Calculated properties

MACE-MPA-0+D3(BJ) (machine-learned potential) run on Al3 Ga2 N6 Sc1 (C2/m, #12) finished: formation energy per atom = -1.08 eV/atom